DFT results

magnesium cadmium tin oxide (MgCdSn2O6) [No. 146] was studied in MACE-MPA-0 (machine-learned potential), where its bulk modulus B equals 134 GPa. Ge4SSe3 [No. 6] (ε_biax = +2% in the (001) plane) was studied in DFT-LDA, where its hole effective mass (harmonic mean over directions) equals 0.575 m_e, its E_strained − E_unstrained equals 5.511 meV/atom and its ⟨σ_∥⟩ (tension positive) equals 1.973 GPa. indium carbide (InC) [No. 194] was studied in vdW-DF2 (remark: doubtful: it relaxed to a cell whose proportions differ from the given one's by over 8%), where its lowest optical-branch frequency at the BZ center (negative for an imaginary mode) equals -100.7 1/cm. TaSTe [No. 216] was studied in r2SCAN meta-GGA (remark: doubtful: the cell is unstable against strain in DFT), where its elastic constant C11 equals 29.11 GPa, its elastic constant C12 equals 60.25 GPa and its elastic constant C44 equals -10.35 GPa.